DFT results

Within r2SCAN, hexagonal K3LuMn2O7 in P6_3/mmc, No. 194 is found to have a total magnetic moment per atom of 0.5 Bohr magnetons per atom.
KAuSe2O8 in P-1 (on the lattice of KAuS2O8) was studied in PBEsol, where its mean nearest-neighbour distance equals 1.786 angstrom and its average Se-site bond length (4 nearest neighbors) equals 1.679 angstrom.
Within PBEsol, rhombohedral In2Al3P5 in R3m, No. 160 (+2% biaxial strain in the (0001) plane) is found to have an ε_⊥ (normal to the (0001) plane) of -1.115 %.
orthorhombic Nb2MoVS8 in Pmm2, No. 25 was studied in HSE06+D3(BJ) (remark: doubtful), where its spin polarization ratio near the Fermi energy equals -16.44 %.
Within mBJ, trigonal Mg2CdZnS4 in P3m1, No. 156 (P3m1 order with 20% unlike pairs) is found to have a calculated band gap of 3.4 eV.
Within PBEsol, rhombohedral Hf5Ga2C3 in R-3m, No. 166 (+1.6% biaxial strain in the (10-10) plane, other dimensions held) is found to have an average DOS within approximately ±0.2 eV of the Fermi level of 0.258 states/eV per atom, a strain energy of 9.121 meV per atom and a mean in-plane stress (negative in compression) of 5.851 GPa.
Within r2SCAN+D4, tetragonal MgZnSiAl2 in I4mm, No. 107 (+2% uniaxial strain along [110]) is found to have an average volume per atom of 18 Å3/atom.
orthorhombic MnPdP in Pmmn, No. 59 (spins 90° spiral) was studied in LDA, where its highest spin moment of any atom equals 1.234 Bohr magnetons.
rhombohedral AgNi2IO6 in R3, No. 146 was studied in PET-OMat-S (machine-learned potential) (remark: not the ground state), where its minimum optical phonon frequency ω_min at the Γ point (imaginary modes negative) equals 74.95 cm^-1.
Within PBEsol, tetragonal Hg4GeSTe4 in I4mm, No. 107 is found to have a mass density of 8.791 g/cc, a mean nearest-neighbour distance of 2.767 angstrom, an a of 4.081 angstrom, a c of 32.15 angstrom and an average Hg-site bond length (6 nearest neighbors) of 3.032 angstrom.
Within HISS+SOC, tetragonal In2GaBAs4 in I-42m, No. 121 is found to have a calculated band gap of 0.8 eV.
Within MS-B86bl, tetragonal ZrTiFe2Ir2Ga2 in I-4, No. 82 (remark: doubtful: it includes the strain energy of another functional's geometry) is found to have a relative energy taking the P-4m2 atomic ordering with 100% unlike-species pairs as zero of 127.1 meV per atom.
Within HSE03, trigonal LaYZn2Ga2 in P-3m1, No. 164 is found to have a calculated band gap of 0.0 eV.
Within EAM (force field), FeCo4Pt in P6/mmm is found to have a VRH shear modulus G of 62.76 GPa, a Hill Young's modulus E_H of 171.1 GPa, a single-crystal elastic constant C11 of 342.1 GPa, a single-crystal elastic constant C12 of 183.9 GPa, a single-crystal elastic constant C13 of 112.5 GPa and a single-crystal elastic constant C33 of 379.4 GPa.
VHf2Se6 in P-31m was studied in rVV10, where its ΔH_f equals -1.0 eV atom⁻¹.
trigonal Ta2WSi3C6 in P3m1, No. 156 was studied in PET-OMat-S (machine-learned potential), where its average volume per atom equals 12 Å3/atom.